First-principles data

Q: What does r²SCAN+rVV10, for the best-conducting or the mean polarisation give for InSn4Sb7 [P3m1] (remark: above a zero of ε1 at 0.47 eV that is too damped to count)?
A: The lowest plasmon excitation energy (polarization-averaged or polarized along the best-conducting direction) is 14.24 eV.